Simulation summary

Al4Gd2CaSiO12 in I41/acd (site: Ca) was studied in PBEsol ΔSCF, where its Stokes shift ΔS for Ce³⁺ ions equals 0.29 eV.

GdBaO2F in Imma was studied in PBEsol ΔSCF, where its Stokes shift ΔS for Ce³⁺ ions equals 1.09 eV.

Within r2SCAN+U ΔSCF, Ca3B2O6 in R-3c is found to have a Stokes shift ΔS for Ce³⁺ ions of 0.30 eV.

Gd9La7Si8O40 in P1 was studied in r2SCAN+U ΔSCF, where its Stokes shift ΔS for Ce³⁺ ions equals 0.64 eV.